Computed values

Compound  Space group  Theory  Computed smallest direct gap [eV]  Bandgap calculated with spin–orbit coupling (SOC) [eV]
NaBiCu2F8  I422  HSE06 hybrid DFT  4.99  4.79